Crystal & Space group & Functional & Result \\
\hline
TiV2O6 & Cm & r²SCAN+U & mean force-constant self-term for Ti 325 N/m; mean force-constant self-term for V 404 N/m; mean force-constant self-term for O 229 N/m \\
Ag2 Al1 B1 Se4 & #82 & r²SCAN & mean force-constant self-term for Ag 47 N/m; mean force-constant self-term for Al 166 N/m; mean force-constant self-term for B 177 N/m; mean force-constant self-term for Se 155 N/m \\
Br1 Cs1 F4 & #71 & r²SCAN & mean force-constant self-term for Cs 30 N/m; mean force-constant self-term for Br 364 N/m; mean force-constant self-term for F 89 N/m \\
Nb1 O6 Sc1 Sn1 & #102 & r²SCAN & mean force-constant self-term for Sc 230 N/m; mean force-constant self-term for Sn 400 N/m; mean force-constant self-term for Nb 418 N/m; mean force-constant self-term for O 212 N/m \\
Ag1 O6 Pt1 Sb1 & #163 & r²SCAN & mean force-constant self-term for Ag 144 N/m; mean force-constant self-term for Pt 691 N/m; mean force-constant self-term for Sb 453 N/m; mean force-constant self-term for O 214 N/m \\
L10 CoNi & - & r²SCAN & mean force-constant self-term for Co 163 N/m; mean force-constant self-term for Ni 165 N/m \\
FeV2O6 & C2/m & r²SCAN+U & mean force-constant self-term for Fe 136 N/m; mean force-constant self-term for V 622 N/m; mean force-constant self-term for O 245 N/m \\
half-Heusler ZrRuTe & - & r²SCAN & mean force-constant self-term for Zr 188 N/m; mean force-constant self-term for Ru 194 N/m; mean force-constant self-term for Te 182 N/m \\
Ba1 Se1 Sr1 Te1 & #160 & r²SCAN+rVV10 & mean force-constant self-term for Ba 68 N/m; mean force-constant self-term for Sr 63 N/m; mean force-constant self-term for Te 68 N/m; mean force-constant self-term for Se 59 N/m \\
As2 Ba2 Cr3 O2 & #139 & r²SCAN & mean force-constant self-term for Ba 100 N/m; mean force-constant self-term for Cr 136 N/m; mean force-constant self-term for As 119 N/m; mean force-constant self-term for O 121 N/m \\
Ag1 F3 Mg1 & #62 & r²SCAN & mean force-constant self-term for Ag 53 N/m; mean force-constant self-term for Mg 195 N/m; mean force-constant self-term for F 101 N/m \\
Au1 In1 Ti1 & #216 & r²SCAN & mean force-constant self-term for Ti 124 N/m; mean force-constant self-term for Au 172 N/m; mean force-constant self-term for In 140 N/m \\
Co3 Ru1 & #187 & r²SCAN & mean force-constant self-term for Co 129 N/m; mean force-constant self-term for Ru 235 N/m \\
Zr2TaC2 & C2/c & r²SCAN & mean force-constant self-term for Zr 229 N/m; mean force-constant self-term for Ta 305 N/m; mean force-constant self-term for C 229 N/m \\
As1 B1 Ca3 O3 & #194 & r²SCAN & mean force-constant self-term for Ca 102 N/m; mean force-constant self-term for B 647 N/m; mean force-constant self-term for As 76 N/m; mean force-constant self-term for O 316 N/m \\
Ba1 F4 O1 Ru1 & #57 & r²SCAN & mean force-constant self-term for Ba 80 N/m; mean force-constant self-term for Ru 619 N/m; mean force-constant self-term for O 230 N/m; mean force-constant self-term for F 114 N/m \\